Computed values

(0001)-oriented EuCd2Sb2 surface (space group P-3m1, #164), 7.4 Å thick film; GGA-PBEsol (remark: doubtful); N(E) within ~0.2 eV of EF 0.406 states/eV per atom
BaCo2B2 (space group I4/mmm, #139); MACE-MPA-0 (machine-learned potential); lowest optical-branch frequency at the BZ center (negative for an imaginary mode) 86.95 cm⁻¹
Ti5Sn3 (space group P6_3/mcm, #193), Sb_Sn defect, 1 out of 12; optB86b-vdW; N(E) within ~0.4 eV of EF 0.977 states/eV per atom
Ga2AsBi (space group I-42d), (110) surface, 14.9 Å film; GGA-PBEsol; surface formation energy 0.54 J/m2
(001)-oriented Ti5Ir6Zn surface (space group Immm, #71), 6.2 Å thick film; r2SCAN+D3(BJ)-ATM; N(E) within ~0.2 eV of EF 0.888 states/eV per atom
SnGe3O8 (space group Pmmm), N substituting for O (site 3 of 4), 1 in 32; r²SCAN; a 2.962 angstrom; b lattice parameter 6.369 angstrom; c-axis lattice parameter 6.411 angstrom; avg. dopant–NN distance (3 neighbors) 1.976 angstrom; volume change per atom 0.518 %
Sc5Sb4S (space group I4/mmm), (110) surface, 11.4 Å film; optB88-vdW (remark: doubtful: it includes the strain energy of another functional's geometry); surface formation energy 0.59 J/m2
Ni6Co5Pt (space group Pm, #6); HSE; N(E) within ~0.4 eV of EF 0.299 states/eV per atom; electron spin polarization in an energy window around EF -31.30 %; largest single-site spin moment (m_max) 2.203 μ_B